Computed values

NiCl2(10-14), reaction Ni(HCOO)* + Cl* + HCOOH(g) → Ni(HCOO)2* + HCl(g) at a top Ni atom (originally bonded to 5 Cl), 1.44 nm² cell / ωB97M-V//r2SCAN+rVV10 (remark: not checked against measurements) / energy of reaction for ligand uptake 0.30 eV
bare Ru(0001) surface, surface Ru atom (bonded to 9 Ru, and to O and C of the adsorbate; level with the adsorbate-free surface's top heavy atom) beside reacted CoCp(CO)2 (split into C6H5CoO (on Ru) and CO (on Ru)), adsorption density 0.99 nm⁻² / r2SCAN+rVV10 (remark: other products may be lower) / length of the shortest ruthenium–ruthenium bond 2.57 Å / longest Ru–Ru bond length 2.77 Å / Ru–O bond length to the adsorbate 2.19 Å / Ru–C bond length to the adsorbate 2.29 Å
MgO in Fm-3m, Li on Mg's site next to a vacancy of Mg, in its lowest form at each charge / hybrid DFT (HSE06) (remark: the supercell may bias an open shell's anisotropy; not checked against measurements) / ΔE$_f$ (q = 0) at a hydrostatic volume change ΔV/V$_0$ = -1.5% 65 meV / ΔE$_f$ (q = 0) at a hydrostatic volume change ΔV/V$_0$ = +1.5% -78 meV / E$_f$(ε) − E$_f$(0) for charge state q = 0, biaxial strain ε = -2% in the (001) plane, most favorable orientation -74 meV / E$_f$(ε) − E$_f$(0) for charge state q = 0, biaxial strain ε = +2% in the (001) plane, most favorable orientation -249 meV / strain-induced shift in formation energy for the lowest-energy defect orientation, uniaxial stress along [110], -1% strain, q = 0 -54 meV / strain-induced shift in formation energy for the lowest-energy defect orientation, uniaxial stress along [110], +1% strain, q = 0 -57 meV
O vacancy in amorphous In–Ga–Zn–O with a cation ratio In:Ga:Zn of 3:2:1, 174-atom supercell, sample 6 / HSE06 + transition-state theory with r2SCAN prefactors (remark: a learned potential made the glass; not checked against measurements) / activation energy E$_a$ for diffusion of the defect with charge +2 between 100 and 400 °C 1.49 eV / log10 D$_0$ (cm²/s), q = +2, 100–400 °C 0.8
bare Rh(111) surface, C atom (bonded to F, and to 3 Rh of the surface) of intact adsorbed CF, adsorption density 1.01 nm⁻² / r2SCAN+rVV10 / carbon–fluorine bond length 1.32 Å / min. C-Rh bond length (to surface) 1.96 Å / distance from C to the farthest surface Rh atom bonded to it 1.97 Å / vertical offset Δz from the highest non-H atom of the pre-adsorption surface 1.2 Å
NiAl(110) (clean surface), surface Al atom (bonded to 6 Ni and 2 Al, and to Cl of the adsorbate; 0.2 Å above the adsorbate-free surface's top heavy atom; one of 2 alike) beside intact adsorbed AlMeCl2, adsorption density 1.08 nm⁻² / RPBE ΔSCF on r2SCAN+rVV10 geometries (remark: its lab check passed, but had no case like this) / E$_B$(Al 2p3/2) − E$_B$(substrate Al 2p3/2) 0.45 eV
amorphous organosilicate dielectric (SiCOH) averaging 0.67 methyl groups per silicon atom (simulated as Si$_{27}$C$_{18}$O$_{45}$H$_{54}$), one NO molecule, most stable location in one simulation box, center-to-nearest-atom distance in undisturbed glass: 3.09 Å, shortest contact: O···H 2.63 Å / rev-vdW-DF2 on r2SCAN+rVV10 geometries (remark: not checked against measurements; the glass is a bond-switching model; the search can miss sites where the gas takes an electron or reacts) / solution energy E$_{sol}$ (gas-phase reference, negative = bound) -0.29 eV
C in an interstitial site at the commensurate WSi$_2$(110)/TiN(111) interface, WSi$_2$ in its tetragonal form and TiN with Ti termination, areal solute density 1/0.71 nm⁻², commensurate 4:9 surface cells, θ = 0.2°, ε(TiN) = 1.2%, 0.4% / DFT (r2SCAN) (remark: not checked against measurements; an idealized interface, with no sites tried inside the TiN) / energy of the solute at its most stable segregation site minus that at an interstitial site in bulk WSi$_2$ -3.90 eV
cyclo[C(CH2CH3)(SiH3)CHCHCHCH] adsorbed on Ni/Si-terminated NiSi(010) (axes b < a < c) / detailed balance with unit sticking on r2SCAN+rVV10//rev-vdW-DF2 (remark: the same calculation in rev-vdW-DF2 missed its lab check on binding energies) / log10 k$_{des}$(200 °C) in s⁻¹ -13.9 / log10 k$_{des}$(300 °C) in s⁻¹ -7.9 / log10 k$_{des}$(400 °C) in s⁻¹ -3.7
t-Hf$_{0.25}$Zr$_{0.75}$O$_2$ (space group P42/nmc) with uncompensated vacancies on 6.25% of the O sublattice, zero external stress, random alloy modelled by one Zr$_{24}$Hf$_8$O$_{60}$ SQS / DFT (LDA) (remark: the same calculation in r2SCAN+rVV10 missed its lab check) / relative energy with respect to the ferroelectric Pca2_1 phase 13.7 meV per formula unit
wurtzite AlN(0001) thin film sandwiched between CoAl(110) electrodes under short-circuit conditions, CsCl-structure CoAl strained onto a film of 8 cation planes, atomically abrupt contacts, single-domain state, plane numbering follows the polarization direction / r2SCAN+rVV10 (remark: not checked against measurements) / DOS(E$_F$) of cation plane 1 0.0084 per eV per cation / DOS(E$_F$) of cation plane 2 0.0011 per eV per cation / DOS(E$_F$) of cation plane 3 0.00011 per eV per cation / DOS(E$_F$) of cation plane 4 1.5e-05 per eV per cation / DOS(E$_F$) of cation plane 5 3.6e-05 per eV per cation / DOS(E$_F$) of cation plane 6 0.00041 per eV per cation
P63mc phase of ZnO incorporating 1.2×10²¹ Be atoms per cm³ in place of 2.78% of its Zn atoms, periodically doped with neutral impurities, r2SCAN cell parameters from before doping, excluding SOC / HSE06 on r2SCAN geometries (remark: not checked against measurements) / no. of free carriers per dopant (host conduction or valence band) 0.00 / computed forbidden energy gap of the dopant-free host 2.514 eV / computed occupied–unoccupied gap of the doped cell on the sampled k-grid 2.558 eV
SiN on the Al/Ir-terminated (110) surface of IrAl / RPBE//rev-vdW-DF2 (remark: the same calculation in rev-vdW-DF2 missed its lab check) / formation energy (gas-phase references: NH$_3$, SiH$_4$, H$_2$) 0.52 eV
aqueous cleavage of the Hf-O bond of Hf(OH)3-OAl(OH)2(H2O) (a cluster model of doped or mixed HfO2) by H3PO4, 3 additional explicit H₂O, etchant at 1 mol L⁻¹, path starting with binding of the new group at the metal center / ωB97M-V/SMD//B3LYP-D4 (remark: this method missed its lab check; no saddle was found, so a constrained structure stands in for it; includes the metal's uptake of water; the metal may hold too few waters; forms with a further bridge, which can be much lower, were left out) / electronic energy of the first saddle point (Hf–O bond formation) measured from the separated reactants -114.9 kJ mol⁻¹
amorphous Si3N4 with 4.3 NH2 and 4.3 NH per nm², dimethylbis(methylcyclopentadienyl)hafnium adsorbed on a full inhibitor layer of acetic acid (bound by AcOH + NH2* → C2H3O2* + NH3; 4.3 per nm²), less one molecule per cell,, 1.16 nm² cell / transition-state theory on rev-vdW-DF2//r2SCAN+rVV10 (remark: not checked against measurements; crowded by its periodic images; one patch of a glass that a learned potential made; the slab has a lower form; with estimated vibrations) / activation energy for molecular desorption from the Arrhenius equation at 250 °C 0.73 eV / decadic logarithm of the molecular desorption rate constant in s⁻¹ at 150 °C 9.6 / decadic logarithm of the molecular desorption rate constant in s⁻¹ at 250 °C 11.3 / decadic logarithm of the molecular desorption rate constant in s⁻¹ at 350 °C 12.4
aluminum cluster (n = 5) on a monolayer WSe$_2$ support, before reaction with the surface / DFT-PBEsol (remark: the same calculation in r2SCAN+rVV10 missed its lab check) / energy of the heaped or upright form less the flat-lying form -0.33 eV
Σ43 (335)[1-10] symmetric tilt grain boundary in fcc Cu / PBEsol + Landauer transport (remark: the same calculation in r2SCAN missed its lab check) / AR 0.139 fΩ m² / average reflection probability R 13.5 % / area-normalised Landauer conductance, G/A 0.9697 ×10¹⁵ S/m²
low-density a-InGaZnO$_4$ (ρ = 4.75 g/cm³), O atom (bonded to 1 In and 3 Zn; 3.02 Å from the defect) at an O vacancy holding one H (charge -1; as H on metal; the missing O was bonded to 1 Ga and 2 Zn; nearest metals Ga at 1.8 Å, Zn at 2.3 Å, Zn at 2.7 Å, In at 3.1 Å and Ga at 3.8 Å) / DFT (r2SCAN) (remark: not checked against measurements; a learned potential made the glass; metals trap two of the electrons, and in HSE06 such forms are almost never as stable as charge +1; without the cell's charged background, about 0.2 eV higher per unit of positive charge; with the core hole its sign may differ) / O 1s BE shift (initial state only) vs. mean O BE of the defect-free film 0.36 eV / ΔE$_B$(O 1s, initial state) with respect to the same site in the defect-free cell 0.33 eV
hcp Sr in P63/mmc, r2SCAN structure / r2SCAN+SOC + Boltzmann transport with a constant mean free path (remark: not checked against measurements) / Δρ$_⊥$/ρ$_0$ (orbital, averaged over three axes, Bλ = 100 T·nm) 3.8 % / Δρ$_⊥$/ρ$_0$ (orbital, averaged over three axes, Bλ = 1000 T·nm) 88 % / orbital Δρ/ρ (B ∥ I, three-axis average, Bℓ = 100 T nm) 1.4 % / orbital Δρ/ρ (B ∥ I, three-axis average, Bℓ = 1000 T nm) 30 %
nitrogen substituting for oxygen in amorphous indium gallium oxide with In:Ga = 3:1, parent site O, CN = 4: Ga (1.85 Å), In (2.17, 2.31, 2.32 Å) / hybrid DFT (HSE06) (remark: a learned potential made the glass; not checked against measurements, and a related check on crystals missed; the RPA puts such levels lower in energy; one site in one model; includes a lasting rearrangement of the glass) / charge-state transition level (+/-) under the CBM 0.63 eV
amorphous In-Ga-Zn-O (In:Ga:Zn = 1:1:4), In atom (bonded to 5 O; 3.86 Å from the defect) at interstitial H (charge +1; as a hydroxyl; nearest metals Zn at 2.3 Å, Ga at 2.4 Å, Ga at 2.7 Å, Zn at 2.8 Å and Zn at 3.2 Å) / HSE06 on r2SCAN geometries (remark: such values missed their lab check, which had only other elements; a learned potential made the glass; includes a lasting rearrangement of the glass) / ¹¹⁵In NMR quadrupolar coupling parameter C_Q 176 MHz
cobalt monosilicide in P2$_1$3, free-standing (100) slab, 1.1 nm thick,, 20-atomic-layer slab, Co/Si termination on both sides, each cleaved 0.87 Å above the next Co/Si layer, in-plane current along the more conductive <100> direction at 300 K, from atomic-sphere projections / DFT (r2SCAN) (remark: magnetic here, unlike the bulk, perhaps spuriously; functionals differ widely on its moments) / fraction of the ballistic conductance carried by layer 1 from the top (Co) 6.8 % / fraction of the ballistic conductance carried by layer 2 from the top (Si) 1.2 % / fraction of the ballistic conductance carried by layer 3 from the top (Si) 1.7 % / fraction of the ballistic conductance carried by layer 4 from the top (Co) 12.9 % / fraction of the ballistic conductance carried by layer 5 from the top (Co) 6.1 % / fraction of the ballistic conductance carried by layer 6 from the top (Si) 0.4 %
V_OH defect (one H inside an O vacancy) in a-In-Ga-Zn-O with In:Ga:Zn = 1:3:6, q = -1, H–Ga = 1.60 Å, H–Zn = 1.84 Å, nearest O at 2.32 Å from H / DFT (r2SCAN) (remark: a learned potential made the glass; this method's wavenumbers just missed their lab check) / harmonic ν$_{max}$ of H 1760 cm-1 / q$_{Bader}$(H) -0.42 e
tetragonal (P42/nmc) HfO2 with Sn on 12.5% of the cation sites, stress-free, one quasi-random Hf28Sn4O64 cell / DFT (r2SCAN) (remark: the same calculation in r2SCAN+rVV10 missed its lab check; the tetragonal cell is distorted, and is tetragonal only on average) / one third of the trace of the static dielectric tensor at fixed strain 41.8 / lowest principal static dielectric constant at constant strain 17.0 / middle principal static relative permittivity at fixed strain 46.4 / largest principal static ε$_r$ at constant strain 62.1
gaseous GeF2Cl, name: chlorodifluorogermyl radical / binary-encounter-Bethe (BEB) theory on Hartree-Fock orbitals with an ωB97M-V threshold (remark: not checked against measurements) / electron ionization (EI) cross-section peak energy 90 eV
LuNiC$_2$ in Amm2, crystal structure from r²SCAN, cell edges a, b, c in order of increasing length / DFT-PBEsol (remark: the lattice has imaginary phonons at 295 K in one or more functionals) / ballistic conductance per unit area across the (001) plane 0.199 ×10¹⁵ S/m² / ballistic conductance per unit area across the (100) plane 0.584 ×10¹⁵ S/m² / ballistic conductance per unit area across the (010) plane 0.267 ×10¹⁵ S/m² / ballistic conductance per unit area across the (110) plane 0.470 ×10¹⁵ S/m² / ballistic conductance per unit area across the (101) plane 0.511 ×10¹⁵ S/m² / ballistic conductance per unit area across the (011) plane 0.245 ×10¹⁵ S/m²
N3≡Si• dangling bond near the Si$_3$N$_4$/GaN polar-face interfaces, 1.0 Å into the amorphous Si3N4 from interface 2, the N face, (000-1), of GaN against Si3N4, total charge 0, reaction: Si• + H2O → Si-OH + H / r2SCAN + harmonic transition-state theory (remark: one path at one site in one model; the released atom ends up bonded, not free; only H's modes are counted, with one too many at the saddle; no tunnelling; not checked against measurements) / k$_H$/k$_D$ for the forward reaction at 125 °C 1.1 / k$_H$/k$_D$ for the forward reaction at 400 °C 1.1
amorphous Ga-Zn oxide (Ga:Zn = 1:1), O atom (bonded to 2 Ga and 1 Zn; 3.26 Å from the defect) at an O vacancy (charge 0; the missing O was bonded to 3 Ga; nearest metals Ga at 1.5 Å, Ga at 1.7 Å, Ga at 2.7 Å, Zn at 3.1 Å and Zn at 3.2 Å) / DFT (r2SCAN) (remark: such values missed their lab check; a learned potential made the glass) / ¹⁷O quadrupolar coupling constant C_Q 5.29 MHz / asymmetry η$_Q$ of the quadrupole coupling tensor 0.35
antipolar orthorhombic (Pbca) HfO2 with uncompensated vacancies on 1.56% of the O sites, stress-free, Hf32O63 cell / HSE06 on r2SCAN+rVV10 geometries (remark: not checked against measurements) / relative energy with respect to the ferroelectric Pca2_1 phase -13.9 meV per formula unit
the aqueous cleavage of the Si-O bond of Si(OH)2-O in the ring Si(OH)2O(SiH2O)3 (a cluster model of SiO2) by HF, 3 further explicit waters, etchant at 1 mol/L, associative path / LC-ωPBE-D3(BJ)/SMD//B3LYP-D4 (remark: this method missed its lab check; the change with temperature is unreliable) / lg(k/s⁻¹) per bond from Eyring theory at 80 °C and c(etchant) = 1 mol/L 2.7
gallium phosphide, O incorporated on the P sublattice, net spin moment: 0 μB for charge +1, 1 μB for charge 0 / HISS (remark: this level is far from its measurements; such values missed their lab check) / photoluminescence linewidth at 0 K for recombination of a conduction-band electron with the defect in charge state +1 0.14 eV / PL FWHM (0 K, hole capture, initial charge 0) 0.24 eV
polar orthorhombic (Pca21) Hf0.5Zr0.5O2 with Gd on 6.25% of the cation sites, Ti on 3.12% of the cation sites and compensating vacancies on 1.56% of the O sites, stress-free, one quasi-random Zr15Hf14Gd2TiO63 cell / r2SCAN+rVV10 / average volume per cation 33.89 Å^3 / mean polar off-site displacement of the anion sublattice from fluorite 0.262 Å